Calculated properties

NaK2SbO4 [#82] by r2SCAN meta-GGA (remark: doubtful) => directionally averaged hole effective mass (harmonic mean) 8.998 mₑ